First-principles data

Ag7Sn (Fm-3m), neutral Sn-on-Ag antisite (next to 10 Ag and 2 Sn), 32-atom cell, Sn-rich / DFT-r2SCAN / formation enthalpy: 0.57 eV
InAlPAs (Pmm2, orthorhombic), neutral V_Al (next to 4 As), vs. pure elements, 32 atoms/cell / DFT-PBEsol (remark: doubtful) / formation enthalpy: 3.88 eV
Ca2Ir4ZnP3 (P-4m2, tetragonal), neutral V_Ir (site 2 of 3), vs. pure elements, 30 atoms/cell / r²SCAN+D3(BJ) (remark: doubtful: it includes the strain energy of another functional's geometry) / formation enthalpy: 1.58 eV
NbWMo2Si8 (I4/mmm, tetragonal), neutral V_Si (next to 4 Mo, 5 Si and 1 W), vs. pure elements, 24 atoms/cell / PET-MAD-S 1.6 (machine-learned potential) / formation enthalpy: 2.48 eV